First-principles data

clean Si(001)-(2×1) surface, band of the antisymmetric Ge-H stretch of GeH2 bonded to two Ge (mixed with the antisymmetric Ge-H stretch of GeH2 bonded to Ge; one mode per cell) at the reacting site after the step Ge2H6(g) → Ge2H5* + H* (at the two atoms of one dimer (bare Si and bare Ge)), lateral cell size 2.4 nm² | rev-vdW-DF2 (remark: not checked against measurements; the product may have lower forms) | IR band intensity per simulation cell (electric field along the surface normal): 56 km/mol
α-cristobalite SiO2(101) with 4.9 single silanols per nm², O atom (in HMnO; bonded to H and Mn; accepting an H bond from O) of the adsorbed product of the step O-Mn(EtCp)* + H2O → O-Mn(OH)* + EtCpH (earlier: Mn(EtCp)2 binds at O-H and loses EtCp as EtCpH), coverage 0.61 per nm² | HSE06 ΔSCF on r²SCAN+rVV10 geometries (remark: its lab check passed, but had no case like this; the product may have lower forms) | BE(O 1s) relative to E$_{vac}$ of the surface prior to adsorption (single-line experimental calibration): 537.54 eV | O 1s binding energy shift relative to the substrate peak: -0.42 eV
O$_2$* dissociation to 2 O* on Ru(10-15) + 2.4 Me-amd/nm², 1.69 nm² cell, Me-amd: N,N'-dimethylacetamidinate | RPBE//rev-vdW-DF2 (remark: not checked against measurements; an adsorbed state may be short-lived; it may split as it lands) | reaction energy with each species adsorbed separately: -3.36 eV
pristine Pt(111), surface Pt atom (bonded to 9 Pt, and to N of the adsorbate; 0.2 Å above the adsorbate-free surface's top heavy atom) beside intact adsorbed pyridine, surface coverage 0.94 nm⁻² | PBEsol ΔSCF on r²SCAN+rVV10 geometries (remark: its lab check passed, but had no case like this) | Pt 4f7/2 binding energy (referenced to the Fermi level, calibrated to one measured line): 71.14 eV | Pt 4f7/2 binding energy shift relative to the substrate peak: 0.08 eV
t-phase HfO$_2$ (P42/nmc) with 12.5% Al (cation-site basis) and 3.12% compensating O vacancies (O-site basis), polar-phase (111) in-plane lattice, ε$_∥$ = 0%, this phase in its lowest-energy epitaxial orientation, single quasirandom Hf$_{28}$Al$_4$O$_{62}$ supercell | HSE06 on r²SCAN+rVV10 geometries (remark: the same calculation in r2SCAN+rVV10 missed its lab check; a more distorted form of the stress-free polar phase is lower; the tetragonal cell is distorted, and is tetragonal only on average) | total energy difference with respect to the Pca2_1 ferroelectric film: -59.7 meV per formula unit
gas-phase ligand-exchange reaction WO$_2$Cl$_2$ + Ga(CH$_3$)$_3$ → WO$_2$(CH$_3$)Cl + Ga(CH$_3$)$_2$Cl | PBE0-D3(BJ)//ωB97X-D3(BJ) (remark: not checked against measurements; DFT didn't confirm the whole path; part of the path wasn't followed, so the barrier may be higher) | 298 K enthalpy of the transition structure on the singlet PES relative to infinitely separated reactants: -9.3 kJ mol⁻¹
BaTiO3 (P4mm), (001) surface, tetragonal perovskite structure, 16.5 Å slab, relaxed in the 1×1 cell, cut between atomic planes 1.97 Å apart, with O outermost on one side and Ba on the other, on the side cut with O outermost, for the Ti atom 0.17 Å below the outermost atom | DFT-r2SCAN (remark: in r2SCAN the structure is unstable, or nearly so, even before it's strained; may depend on the slab's thickness) | outward relaxation relative to the bulk-terminated position: -0.08 Å | lateral displacement relative to the bulk-terminated position: 0.08 Å | Bader effective charge Q: 2.25 e | minimum Ti-O distance: 1.845 Å
ZrSiO$_4$ (zirconium(IV) silicate) (No. 141), N$_\text{O}$ defect, overall spin moment 1 μB when the defect charge is +4, 2 μB when it is +3 | DFT-HSE06 (remark: it has rearranged away from the named sites; the same atoms are lower as another defect; one charge is never the lowest (negative U); such values missed their lab check) | E(q = +3, R$_{eq}$ of q = +4) − E(q = +3, R$_{eq}$ of q = +3): 0.43 eV
HfO2 (Pca21), F on O's site next to interstitial H, charge -1, spin 1/2, on the O site with 3 Hf at a mean 2.10 Å, about C1 symmetry, nucleus: Hf with 1 H at 1.98 Å, 6 O at 2.07 to 2.58 Å and 1 F at 2.54 Å, with the most spin | PBEsol on HSE06 geometries (remark: this charge is never the stable one; the electron may be partly the host's own) | Voronoi spin population of the atom: 0.233 electrons
As monovacancy near the interface of HfO$_2$-capped, Ga-terminated GaAs(001), 4.7 Å into the GaAs from interface 1, the upper cation-terminated (001) face of GaAs against HfO2, at a site bonded to 4 Ga, Fermi level at the VBM of GaAs, against grey As | DFT-HSE06 (remark: one site in one model; not checked against measurements) | E$_f$ (q = +3): 3.32 eV | E$_f$ (q = +2): 3.30 eV | E$_f$ (q = +1): 2.95 eV | E$_f$ (q = 0): 3.65 eV
bixbyite diindium trioxide (No. 206), Zn$_\text{In}$–Si$_\text{In}$ pair, S = 1/2 center of charge +1 and roughly C1 symmetry, on one In site coordinated by 6 O at 2.19 Å on average and another by 6 O at 2.19 Å on average | r²SCAN on HSE06 geometries (remark: a lower, rearranged state exists) | total indium spin population: -0.02 electrons | total oxygen spin population: 1.03 electrons | total silicon spin population: -0.01 electrons | total zinc spin population: 0.00 electrons
Ta$_2$N (tantalum heminitride) (No. 162), Br$_\text{i}$ defect, most stable interstitial site, Br with 6 Ta + 3 N neighbours, Ta/N host atoms relaxed away from ideal sites | DFT-r2SCAN | minimum Br-Ta distance: 2.34 Å | minimum Br-N distance: 2.81 Å | distance from Br to the nearest ideal N lattice site (vacant): 0.83 Å | separation between the bromine atom and the closest vacant tantalum lattice site: 1.5 Å
amorphous In-Zn oxide (In:Zn = 5:1), Zn atom (bonded to 5 O at 1.99 to 2.15 Å), defect-free, quenched sample 3 | DFT-r2SCAN (remark: such values missed their lab check; a learned potential made the glass) | ⁶⁷Zn NMR quadrupolar coupling parameter C_Q: -11.2 MHz | η (EFG): 0.66
amorphous In-Zn oxide (In:Zn = 2:1), Zn atom (bonded to 4 O; to 5 O without the defect; 3.68 Å from the defect) at an O vacancy (charge +2; the missing O was bonded to 3 In and 1 Zn; nearest metals Zn at 2.1 Å, In at 2.4 Å, In at 2.5 Å, In at 3.0 Å and Zn at 3.7 Å) | DFT-r2SCAN (remark: such values missed their lab check; a learned potential made the glass; includes a lasting rearrangement of the glass) | ⁶⁷Zn NMR quadrupolar coupling parameter C_Q: -13.7 MHz | η (EFG): 0.39
single Au adatom at a close-packed step on the Al(100) surface | transition-state theory on r²SCAN+rVV10 (remark: this method missed its lab check on barriers) | Γ$_{edge}$ per path for hops along the step foot at 25 °C: 610 s⁻¹ | Γ$_{edge}$ per path for hops along the step foot at 100 °C: 53000 s⁻¹ | Γ$_{edge}$ per path for hops along the step foot at 250 °C: 8.6e+06 s⁻¹ | Γ$_{edge}$ per path for hops along the step foot at 400 °C: 1.4e+08 s⁻¹
m-zirconium(IV) oxide, H$_\text{i}$–Sc$_\text{Zr}$ pair, charge 0, atom: O with 3 Zr at 2.15 to 2.24 Å and 1 Sc at 2.16 Å, 2.2 Å from the defect | DFT-r2SCAN | ground-state partial charge on oxygen from Bader analysis: -1.35 e | shift in the QTAIM atomic charge of O from its value in the defect-free crystal: 0.01 e